HSE06 (relaxed in HSE06) run on substitutional hydrogen on an oxygen site, H_O, in amorphous indium gallium tin oxide (In:Ga:Sn = 1:1:1), averaged over sites (remark: a learned potential made the glass; not checked against measurements; in r2SCAN it would probably ionise first at some sites) finished: min. single-hop energy barrier for hydroxyl formation from H bound to metal, charge state +1 = 1.25 eV
r²SCAN+rVV10//rev-vdW-DF2 run on the reaction Ir(CH2CHCH2)(CO)3* → Ir(CH2CHCH2)(CO)2* + CO* on Ir(211) precovered with 2.2 CH2CHCH2 per nm², 1.82 nm² cell (remark: the same calculation in rev-vdW-DF2 missed its lab check on clean surfaces' barriers; it may split as it lands) finished: transition-state energy relative to the adsorbed reactant = 0.16 eV